Compound, Case, Functional, Remark, Result
Rh(211) with an adlayer of H atoms, A = 1.07 nm², optB88-vdW//rev-vdW-DF2, lies above a mixture of thinner and denser layers in rev-vdW-DF2, "mean reaction energy per adsorbate for forming the adlayer from H2(g), at 15.0 nm⁻² -0.41 eV"
AlN(0001) with NH2 (θ = 3/4) and NH3 (θ = 1/4) coadsorbed on separate top-layer Al atoms, "C atom (bonded to 3 H and Al; one of 2 alike) of intact adsorbed AlMe2Cl, surface coverage 1.00 nm⁻²", PBEsol ΔSCF on r2SCAN+rVV10 geometries, "its lab check passed, but had no case like this; the slab has an unscreened polarization field; the slab's own field lowers the top's lines by roughly 0.55 eV against the substrate's", C 1s core-electron binding energy (CEBE) from the adsorbate-free substrate's vacuum level on a scale anchored to one measured line 287.19 eV
Mo(H2O)N* → MoN* + H2O* on the Mo/N-terminated β-Mo2N(001) surface, -, harmonic transition-state theory on rev-vdW-DF2, this method missed its lab check on barriers, "log10 of the forward rate constant in s⁻¹ at 200 °C 6.7; log10 of the forward rate constant in s⁻¹ at 300 °C 7.7; log10 of the forward rate constant in s⁻¹ at 400 °C 8.4; 300 °C reverse rate constant per site at unit coverages, log10(k/s⁻¹) 10.5"
wz-AlN with a cation-site In concentration of 8.33%, "(0001)-oriented film at -1% biaxial strain, single Al44In4N48 special quasirandom structure, monodomain", r2SCAN, the same calculation in r2SCAN+rVV10 missed its lab check, "effective thin-film piezoelectric coefficient d33,f (substrate-clamped, along the surface normal) 3.08 pm/V"
SiCl(CH3)2* → Si(CH3)2* + Cl* on W(110), -, RPBE//rev-vdW-DF2, -, activation barrier relative to the adsorbed reactant 0.07 eV
pseudomorphic Co film on Ni(110), -, PBEsol, the same calculation in r2SCAN+rVV10 missed its lab check on wetting, "layer-resolved formation energy per atom, ML 2, relative to unstrained bulk metal 0.01 eV; energy per atom to bury the first monolayer beneath the top substrate layer -0.14 eV"
amorphous oxide with a metal composition of In:Ga:Zn = 1:1:4, "O atom (bonded to 2 In and 2 Zn at 1.96 to 2.20 Å), pristine, quenched model 4", r2SCAN, "such values missed their lab check; a learned potential made the glass; the sign means little, as η is near 1", ¹⁷O quadrupolar coupling constant C_Q -2.43 MHz; ηQ 0.93
w-InN, "N vacancy, q = +3", PBEsol, a lower structure may have been missed; this charge state may not be the stable one, vacancy–In distance (3 nearest In atoms) 2.51 Å; radial distance r from the vacancy to its 4th nearest indium atom 2.61 Å